Computed values

sX-LDA gives the (010) surface of InGaAsSb (Cm) (8.6 Å film) a calculated Eg (direct) of 1.261 eV.
sX-LDA predicts that the (100) surface plane of Ba2InO3F (P4/nmm, No. 129) (10.4 Å thin film) has a calculated Eg (direct) of 2.865 eV.
HISS predicts that the (11-20) surface plane of ZrPd2O6 (P-31m, No. 162) (5.1 Å thin film) has a calculated Eg (direct) of 2.757 eV.
HSE12 predicts that Na3ScBr6 (P-31c, No. 163) has a calculated Eg (direct) of 5.356 eV.
PBEsol gives the (001) surface plane of CsAuTeSe2 (C2/c, No. 15) (10.9 Å thin film) a calculated Eg (direct) of 1.330 eV.
r2SCAN+rVV10 predicts that the (100) surface plane of Sr4PbSe5 (I4/m, No. 87) (19.6 Å thin film) has a calculated Eg (direct) of 2.253 eV.
HSE06 gives Cd3SSe2 (Cc) a calculated Eg (direct) of 1.638 eV.
HSE06 predicts that Tl5InS4 (C2/m, No. 12) has a calculated Eg (direct) of 1.747 eV.
HSE06 predicts that CdHg2Zn2Se5 (I-4m2, No. 119) has a calculated Eg (direct) of 0.919 eV.
HSE06 gives TiSiO4 (titanium orthosilicate) (Cmmm, No. 65) a calculated Eg (direct) of 2.656 eV.
r2SCAN predicts that MgCd3STe3 (P3m1) has a calculated Eg (direct) of 1.324 eV.
HSE06 predicts that the (100) surface plane of Au5BiS4 (P-1, No. 2) (12.1 Å thin film) has a calculated Eg (direct) of 1.236 eV.
r2SCAN gives the (001) surface plane of KAuS3 (C2/c, No. 15) (13.8 Å thin film) a calculated Eg (direct) of 2.296 eV.
TPSS predicts that the (110) surface plane of Sr2RuH6 (Fm-3m, No. 225) (5.3 Å thin film) has a calculated Eg (direct) of 2.261 eV.
HISS+SOC gives In2SnTeO8 (Cmmm, No. 65) a calculated Eg (direct) of 3.554 eV and a harmonic mean of the directional hole effective masses of 1.515 m0.
HSE06 gives the (010) surface plane of InAl2B2As5 (Cm, No. 8) (7.5 Å thin film) a calculated Eg (direct) of 1.520 eV.
HSE06 gives the (010) surface of Ge3Se4 (C2/m) (5.6 Å film) a calculated Eg (direct) of 0.601 eV.
HSE06 predicts that the (010) surface plane of Tl2Cu2HfS4 (C2/m, No. 12) (7.4 Å thin film) has a calculated Eg (direct) of 2.411 eV.
r2SCAN predicts that the (001) surface plane of tetragonal scheelite lutetium niobate (8.1 Å thin film) has a calculated Eg (direct) of 4.170 eV.
When bulk As2Se3 (phase not stated) is measured, the smallest direct gap is 2.2 eV (single crystal, optical absorption and photoconduction). HISS gives a sheet of As2Se3 (P-3m1) (1 layer) a calculated Eg (direct) of 1.624 eV and a harmonic mean of the directional hole effective masses of 0.463 m0.
HSE06 predicts that a (110)-cut slab of TiNiGe (roughly 8 angstroms thick, using the ordered phase's crystallographic axes, outermost germanium atoms replaced by silicon) has a calculated Eg (direct) of 0.441 eV.
HSE12 gives the (11-20) surface plane of Na4AgCl5 (R-3m, No. 166) (5.9 Å thin film) a calculated Eg (direct) of 4.432 eV.
r2SCAN gives the (010) surface of MgHgS2 (Cm) (6.2 Å film) a calculated Eg (direct) of 2.250 eV.
PBEsol+U predicts that Cs2CeCl6 (cesium hexachlorocerate(IV)) (P-3m1, No. 164) has a calculated Eg (direct) of 2.380 eV.